Simulation summary

crystal	symmetry	theory	remark	enthalpy of formation [eV atom⁻¹]
Mn$_3$Ni$_2$	Immm, orthorhombic	AM05	doubtful: it includes the strain energy of another functional's geometry	0.06
NbMo2SiC4	P3m1	TM	-	0.15
Mo$_2$NiPt	Pmm2, orthorhombic	DFT (PBEsol)	-	-0.19
CHfNNb	I$\bar{4}$m2, tetragonal	MACE-MPA-0 (machine-learned potential)	-	-1.15
Mo$_2$NiRh	Pmm2, orthorhombic	vdW-DF2	doubtful: it includes the strain energy of another functional's geometry	0.05
Cu$_3$Pt$_2$	C2/m, monoclinic	hybrid DFT (HSE06)	-	-0.16
Cl$_4$Cs$_2$Yb	I4/mmm, tetragonal	PET-OMat-S (machine-learned potential)	-	-2.08
BaNi$_2$O$_7$Sn$_2$	I4/mmm, tetragonal	optPBE-vdW	not the ground state	-1.67
FrLuSe2	P63/mmc	optB86b-vdW	doubtful: it includes the strain energy of another functional's geometry	-1.69
Al$_6$CoLa	P4/mmm, tetragonal	hybrid DFT (HSE06)	doubtful: it includes the strain energy of another functional's geometry	-0.38
Al$_3$Rh$_2$	P$\bar{3}$m1, trigonal	MACE-MPA-0 (machine-learned potential)	-	-0.85
LaMoN$_3$	Ama2, orthorhombic	PET-OMat-S (machine-learned potential)	-	-1.00
PtS$_3$SeZr	Cm, monoclinic	r²SCAN+rVV10	-	-1.05
AuClCsRb	F$\bar{4}$3m, cubic	DFT (r2SCAN)	-	-1.24
CaCl$_6$Mn	C2, monoclinic	DFT-LDA	doubtful: it includes the strain energy of another functional's geometry	-1.71
AlSeZr	P4/nmm, tetragonal	WC	doubtful: it includes the strain energy of another functional's geometry	-0.93